LDA run on CoAg (P3m1), spins alternating (11-20) planes (remark: doubtful: it includes the strain energy of another functional's geometry) finished: relative energy (reference: run with ferromagnetic initial moments) = 213.6 meV per Co atom
LDA (VWN) run on WCoGe (P-62m), no spin (remark: doubtful: it includes the strain energy of another functional's geometry) finished: relative energy (reference: run with ferromagnetic initial moments) = -16.32 meV per Co atom
PBEsol run on cobalt aluminide (R-3m), non-spin-polarized (remark: doubtful: it includes the strain energy of another functional's geometry) finished: relative energy (reference: run with ferromagnetic initial moments) = 10.25 meV per Co atom
LDA+U run on BaLaCo2O6 (P4/mmm), non-spin-polarized (remark: doubtful: it includes the strain energy of another functional's geometry) finished: relative energy (reference: run with ferromagnetic initial moments) = 184.3 meV per Co atom
PBE run on LiSr2CoN2 (P42/mnm), no spin finished: relative energy (reference: run with ferromagnetic initial moments) = 516.3 meV per Co atom
AM05 run on fct CoPt, non-spin-polarized (remark: doubtful: it includes the strain energy of another functional's geometry) finished: relative energy (reference: run with ferromagnetic initial moments) = 315.0 meV per Co atom
BLYP run on ordered Ta0.5Nb0.5Co2 (R-3m), ferromagnetic (11-20) planes stacked antiferromagnetically (remark: doubtful: it includes the strain energy of another functional's geometry) finished: relative energy (reference: run with ferromagnetic initial moments) = -0.02 meV per Co atom
PBEsol run on Co (Fm-3m), no spin (remark: doubtful) finished: relative energy (reference: run with ferromagnetic initial moments) = 129.4 meV per Co atom